DFT results

Task: estimate the DFT (r2SCAN) result for orthorhombic molybdenum diphosphide [Cmc21, No. 36].
Answer: center of gravity of the occupied Mo d-projected DOS -3.15 eV